compound; space group; case; theory; remark; result
In5N2P2Sb; I-4m2; -; PBEsol; -; bulk modulus 75 GPa
V7Ge (1 0 0); I4/mmm; 6.3 Å film; PBEsol; -; work function 4.70 eV
LaInO3; P63/mmc; substitutional barium on the lanthanum site, 1 in 6; PBEsol; -; "net spin moment of the cell 0.992 μB; largest spin moment on one atom 0.068 μB"
Pt2Ni3Si2; C2/m; -; r2SCAN; -; elastic Debye temperature 346.6 K
ScInN2 (1 0 0); Pmma; 11.3 Å film; r2SCAN; -; "mean distance to the nearest neighbour 2.198 Å; distance between the film's outermost nuclei 9.665 Å; shortest distance between two atoms 2.081 Å"
MnCr2TaO8; -; thin film exposing the (010) face, about 10 Å thick (on the ordered crystal's own axes), with Se for the outermost O; HSE06; -; "density of states within about 0.2 eV of the Fermi level 0.158 states/eV per atom; spin polarisation near the Fermi level 84.05 %; largest spin moment on one atom 3.138 μB"
Ra2ZrSnO6; Fm-3m; substitutional rubidium on the radium site, 1 in 8; TASK; doubtful; net spin moment of the cell 0.998 μB
Sr4CaS5 (1 0 0); I4/mmm; 4.2 Å film; mBEEF; doubtful: it includes the strain energy of another functional's geometry; surface energy 0.73 J/m²
Mg2In3GaO8; R-3m; neutral magnesium on the indium site, 56-atom cell; LDA; doubtful: the moment doesn't fit the electron count, so bands are partly filled on this k-mesh; "net spin moment of the cell 0.832 μB; largest spin moment on one atom 0.060 μB"
Pd2Au2AgCu2 (0 0 1); C2/m; 17.7 Å film; LDA; -; density of states within about 0.2 eV of the Fermi level 0.318 states/eV per atom
In3Se2 (10-11); R-3m; 7.0 Å film; TM; -; density of states within about 0.2 eV of the Fermi level 0.497 states/eV per atom
Ca5Mg; P4/mmm; -; r2SCAN; -; "lattice constant a 4.013 Å; lattice constant c 14.66 Å"